First-principles data

[DFT-r2SCAN] In2Ta3TiC2 in P3m1, #156: enthalpy of formation = -0.57 eV per atom
[DFT-r2SCAN] Rb2Li14Pd3O14 in Immm: enthalpy of formation = -1.62 eV per atom
[r2SCAN+rVV10] C10H16O10Zn in P-1: enthalpy of formation = -0.70 eV per atom
[DFT-r2SCAN] Ga4Cu2Hf3 in Cm, #8: enthalpy of formation = -0.46 eV per atom